Computed values

At the transition-state theory on HSE06-D3(BJ)//r²SCAN+rVV10 level, the reaction O-H* + Ru(EtCp)(NC4H4) → O-Ru(EtCp)* + pyrrole (Ru(EtCp)(NC4H4) = (ethylcyclopentadienyl)(pyrrolyl)ruthenium) at a full inhibitor layer of bis(dimethylamino)dimethylsilane (bound by SiMe2(NMe2)2 + H* → SiC4H12N* + C2H7N; 2.1 per nm²) on amorphous SiO₂ with 4.1×10¹⁴ OH/cm² (1.45 nm² supercell, gas pressure 10 Pa) (remark: not checked against measurements; one patch of a glass that a learned potential made; the slab has a lower form; with estimated vibrations) shows a Arrhenius activation energy of desorption of the gaseous product (250 °C) of 0.61 eV and a log10 of the rate constant of desorption of the gaseous product in s⁻¹ (250 °C) of 11.8. At the transition-state theory on ωB97M-V//r²SCAN+rVV10 level, the reaction N-H* + ZrCl4 → N-ZrCl3* + HCl on amorphous Si₃N₄ with 4.3 NH₂ and 4.3 NH per 100 Å² of surface (1.16 nm² supercell, gas pressure 10 Pa) (remark: not checked against measurements; its edge-sharing tetrahedra may be unusually reactive; one patch of a glass that a learned potential made; the slab has a lower form; with estimated vibrations) shows a Arrhenius activation energy of desorption of the gaseous product (250 °C) of 0.30 eV and a log10 of the rate constant of desorption of the gaseous product in s⁻¹ (250 °C) of 12.4.